Compound  System  Theory  Remark  Result
Si(111) terminated with one H per outermost Si atom  etch step (*Si)GeH2Cl → *SiCl + GeH2(g) (GeH2 leaving), 1.15 nm² cell  r2SCAN+rVV10  this method missed its lab check on desorption  reaction energy to the separated products 2.01 eV
splitting of a free SnCl(NH2) molecule into neutral Sn(NH2) and Cl fragments  -  PBE0-D3(BJ)//ωB97X-D3(BJ)  not checked against measurements  bond dissociation energy at 0 K 4.09 eV
F-loss channel forming GeF2Cl⁻ in DEA to gaseous GeF3Cl  -  PBE0-D3(BJ)//ωB97X-D3(BJ)  not checked against measurements  thermochemical reaction threshold ΔE(0 K) 1.34 eV
clean (100) surface of TiN  RuO4 adsorbed on a full inhibitor layer of pyrrole (bound by pyrrole → C4H4N* + ½ H2; 3.9 per nm²), 1.78 nm² cell  transition-state theory on optB88-vdW//r2SCAN+rVV10  not checked against measurements; the inhibitors move aside, over an unknown barrier; with estimated vibrations  Arrhenius parameter Ea of molecular desorption at 250 °C 4.86 eV; log10 of the first-order rate constant for molecular desorption in s⁻¹ at 150 °C -40.1; log10 of the first-order rate constant for molecular desorption in s⁻¹ at 250 °C -29.0; log10 of the first-order rate constant for molecular desorption in s⁻¹ at 350 °C -21.5
gas-phase reaction AsH2(CF3) → AsH + CHF3  -  CCSD(T)//PBE0-D3(BJ)  not checked against measurements; the products need a change of spin  Δ‡H at 298 K (one step) 249.9 kJ mol⁻¹
gaseous RuH2(PF3)3⁻  doublet, anion of: dihydridotris(trifluorophosphine)ruthenium  ωB97X-D3(BJ)  -  E_ZPE 1.232 eV
bare W(110) surface  reaction Mo(NtBu)2(NMe2)2 → Mo(NtBu)2(NMe2)* + NMe2* (Mo(NtBu)2(NMe2)2 = bis(tert-butylimido)bis(dimethylamido)molybdenum) at a full inhibitor layer of acetic acid (bound by AcOH → C2H3O2* + ½ H2; 7.4 per nm²), 1.48 nm² cell  r2SCAN+rVV10  not checked against measurements; from a constrained structure, not a true saddle; the inhibitors move aside, over an unknown barrier  saddle-point energy relative to the isolated reactants 6.60 eV; reaction barrier from the adsorbed state 7.29 eV; ΔETS = ETS(with inhibitor) − ETS(without inhibitor), best site on each surface 12.04 eV
hydroxylated (0001) surface of α-quartz SiO2 (geminal silanols, 9.7 OH/nm²)  ordered monolayer of the silanetriol C12H28O3Si (O-H* + R-Si(OH)3 → O-Si(OH)2R* + H2O, R = dodecyl), 3.25 molecules per nm², 2 per cell  rev-vdW-DF2  not checked against measurements; the silanes aren't cross-linked  average reaction energy per adsorbate (uncoated surface and gas as reference, negative = favourable) -1.20 eV; ΔE_rxn per unit area (vs uncoated surface + gas, negative if exothermic) -3.9 eV/nm²
interfacial Si at coincident Cu(111)/Ru(0001)  one solute atom per 0.72 nm², matched at 13:12 surface cells, rotated by 16.1°, Ru strained by -2.7% and -2.7%  RPBE  the same calculation in r2SCAN missed its lab check; an idealized interface, with no sites tried inside the Ru; the conductor would break within itself first  Rice-Wang strengthening energy per solute atom (positive = strengthening, negative = embrittling), solute remaining on the Ru surface 0.00 eV
monoclinic HfO2(-111) with hydroxyl coverages of 2.3 OH/nm² (terminal) and 2.3 OH/nm² (bridging)  reaction O-Hf(C5H5)(NMe2)2* + O3 → O-Hf(NMe2)2(C5H5O3)* (oxidant's insertion; following O-H* + HfCp(NMe2)3 → O-Hf(C5H5)(NMe2)2* + HNMe2; the grafted Hf is bonded to two O of the surface), 1.31 nm² cell  transition-state theory on HSE06-D3(BJ)//r2SCAN+rVV10  not checked against measurements; a barrierless path may exist; one determinant describes ozone poorly  log10 of the rate in s⁻¹ per unoccupied site for gas-phase reactant at 1 Torr crossing the barrier at 100 °C -3.9; log10 of the rate in s⁻¹ per unoccupied site for gas-phase reactant at 1 Torr crossing the barrier at 200 °C -2.7; log10 of the rate in s⁻¹ per unoccupied site for gas-phase reactant at 1 Torr crossing the barrier at 300 °C -1.9; log10 of the rate in s⁻¹ per unoccupied site for gas-phase reactant at 1 Torr crossing the barrier at 400 °C -1.3
dissociation of SiCl4* into SiCl3* and Cl* on the Si-terminated TiSi(210) surface (lattice parameters b < c < a)  -  harmonic transition-state theory on r2SCAN+rVV10//rev-vdW-DF2  the same calculation in rev-vdW-DF2 missed its lab check on barriers  log₁₀ of the forward rate constant kf (s⁻¹) at 200 °C 8.0; log₁₀ of the forward rate constant kf (s⁻¹) at 300 °C 8.8; log₁₀ of the forward rate constant kf (s⁻¹) at 400 °C 9.3; log10 of the reverse reaction rate per site in s⁻¹ at unit coverages and 300 °C -5.1; log10 of the reaction probability per incident gas molecule at 300 °C -2.3
the gas-phase reaction SnH3(OiPr) → SnH2 + iPrOH  -  ωB97M-V//PBE0-D3(BJ)  not checked against measurements  Δ‡H at 298 K (one step) 198.1 kJ mol⁻¹; activation Gibbs energy ΔG‡ at 298 K and 1 bar for a single step 199 kJ mol⁻¹; activation Gibbs energy ΔG‡ at 500 K and 1 bar for a single step 199 kJ mol⁻¹; activation Gibbs energy ΔG‡ at 700 K and 1 bar for a single step 199 kJ mol⁻¹